Nb2TaV2C5 (100) (C2/m, no. 12), 13.3-Å-thick slab
functional: HSE
remark: doubtful: it includes the strain energy of another functional's geometry
E_surf: 3.12 J m-2